Calculations on α-HgS ((0001) biaxial strain, ε = -1%) with PET-OMat-S+D3(BJ) (machine-learned potential) yield a lowest zone-center optical phonon frequency (negative if imaginary) of 37.55 cm^-1.